{"compound": "C dangling bond (backed by three Si) with added SH near the interface of Al2O3 on 4H-SiC(0001)", "system": "1.1 Å deep in 4H-SiC, interface 2, C-face (000-1) 4H-SiC/Al2O3", "method": "TASK", "remark": "one site in one model; a lower structure may be missing; the passivant also bonds to other atoms; the passivant doesn't stay bonded at the defect; the defect moves or rebonds away from this site; a nearby site is lower; a lower state of another sort isn't counted; its depth differs with its charge; the same calculation in HSE06 missed its lab check", "transition level above valence band of 4H-SiC (0/-1) [eV]": 2.55}
{"compound": "O_i near the SiO2/4H-SiC interface, polar (0001) and (000-1) faces", "system": "depth 7.2 Å into 4H-SiC measured from interface 1, the (0001) Si face of 4H-SiC facing SiO2, 1 C and 2 Si bonding partners at charge +2, 4 Si at charge -2", "method": "HISS", "remark": "one site in one model; its depth differs with its charge; the same calculation in HSE06 missed its lab check", "transition level above valence band of 4H-SiC (+1/0) [eV]": 0.68}